When an In atom (with a share of the trapped electrons; neighbours O at 2.04, 2.12, 2.16, 2.29 and 2.52 Å; nearest metal In at 2.85 Å; 4.98 Å from the defect) at interstitial H (charge -1; as a hydroxyl; nearest metals Ga at 2.7 Å, In at 2.8 Å, In at 2.8 Å, Zn at 2.9 Å and In at 2.9 Å) in non-crystalline InGaZnO<sub>4</sub> is calculated with HSE06 on r²SCAN geometries (remark: such values missed their lab check, which had only other elements; a learned potential made the glass; it may ionize in a larger cell; metals trap two of the electrons, and in HSE06 such forms are almost never as stable as charge +1), the ¹¹⁵In nuclear quadrupole coupling constant (C_Q) is -261 MHz and the η (EFG) is 0.32. We ran HSE06 on r²SCAN geometries on an In atom (bonded to 6 O at 2.09 to 2.29 Å) in amorphous phase of In-Ga-Zn-O with 4:2:3 cation stoichiometry (defect-free, melt-quenched sample 5) (remark: such values missed their lab check, which had only other elements; a learned potential made the glass; the sign means little, as η is near 1) and found that its ¹¹⁵In nuclear quadrupole coupling constant (C_Q) is 204 MHz.